adsorbate-free Cu(111), Si atom (bonded to N and 3 C) of intact adsorbed SiMe3(NMe2), θ = 1.14 nm⁻² by PBEsol ΔSCF on r2SCAN+rVV10 geometries (remark: its lab check passed, but had no case like this; the hole is probably overscreened in this small cell) -> Fermi-referenced Si 2p3/2 XPS binding energy calibrated to a single measured peak 100.93 eV
diamond cubic Si [Fd-3m], point defect Rh(i), lowest-energy configuration for each charge state by HSE06 -> thermodynamic transition level ε(+1/0) relative to the valence band maximum at a hydrostatic volumetric strain of -1.5% 0.167 eV, thermodynamic transition level ε(+1/0) relative to the valence band maximum at a hydrostatic volumetric strain of +1.5% 0.185 eV, ε(+1/0) − E_VBM for the lowest-energy orientation under [110] uniaxial stress at -1% strain 0.068 eV, ε(+1/0) − E_VBM for the lowest-energy orientation under [110] uniaxial stress at +1% strain 0.129 eV
AlN(0001) with three NH2 and one NH3 per four surface Al atoms, tricarbonyl(trimethylenemethane)ruthenium adsorbed, lateral cell area: 1.00 nm² by transition-state theory on HSE06-D3(BJ)//r2SCAN+rVV10 (remark: not checked against measurements; the polar slab has an unscreened field) -> Ea(molecular desorption, 250 °C) in the Arrhenius rate law 0.43 eV, log10 of the rate constant for non-dissociative desorption in s⁻¹ at 150 °C 11.8, log10 of the rate constant for non-dissociative desorption in s⁻¹ at 250 °C 12.8
TiSi [Pnma], freestanding [100]-oriented nanowire, 0.42 nm in diameter,, 6 atoms per unit cell, composition Ti3Si3 by RPBE on rescaled r2SCAN geometries (remark: this method missed its lab check on elements' work functions; partly reconstructed from the ideal cut; counted from a Fermi level inside its gap) -> Φ 4.06 eV
bare amorphous HfO2, inhibitor layer of aniline (bound by aniline → C6H6N* + H*), 1.19 nm² cell, 0.8 molecules per nm² by r2SCAN+rVV10 (remark: one patch of a glass that a learned potential made) -> top of the occupied states of the slab on the absolute (vacuum) energy scale -5.29 eV, lowest unoccupied level of the slab relative to vacuum -2.52 eV
initially bare Ru(0001), after adsorbing 1.3 H per nm², removal of one surface atom as Ru(g), 0.76 nm² cell by RPBE//r2SCAN+rVV10 (remark: not checked against measurements; an upper bound) -> minimum removal energy over the sites sampled, any ligands coming from the surface 7.42 eV
amorphous 5:1:6 indium-gallium-zinc oxide, O atom (bonded to 3 In and 1 Ga at 1.86 to 2.35 Å), pristine structure from quench run 2 by r2SCAN (remark: such values missed their lab check; a learned potential made the glass) -> C_Q (e²qQ/h) of ¹⁷O 3.21 MHz, EFG tensor asymmetry 0.86
adsorbate-free Mo(110), C atom (bonded to H, O and 2 C) of intact adsorbed iPrOH, θ = 0.89 nm⁻² by RPBE ΔSCF on r2SCAN+rVV10 geometries (remark: not checked against measurements) -> core-level C 1s binding-energy shift (relative to C bonded to H, O and 2 C in gaseous iPrOH, after adding the adsorbate-free surface's work function) -1.01 eV